Computed values

MACE-MPA-0 (machine-learned potential) predicts that LaBiAl2O6 (space group P-3m1) has a lowest optical phonon at the zone centre (negative if imaginary) of 66.82 cm⁻¹. r2SCAN gives LaLuAl2O6 (space group I-42m) a lattice constant a of 5.257 Å, a lattice constant c of 7.528 Å, a density of 7.405 g/cm³ and a mean distance to the nearest neighbour of 1.991 Å. PBEsol predicts that LaLuO$_{3}$ (lanthanum lutetium oxide) (space group P3m1) (uniaxial strain ε = -0.75% along [11$\bar{2}$0]) has a lattice constant a of 3.742 Å, a lattice constant c of 5.858 Å, a density of 8.521 g/cm³, a mean distance to the nearest neighbour of 2.253 Å, a shortest distance from La to its first shell of neighbours of 2.319 Å and a longest distance from La to its first shell of neighbours of 2.622 Å. PBEsol predicts that HfNiSi (space group F-43m) (at 8 GPa) has a volume of 15.0 Å³/atom.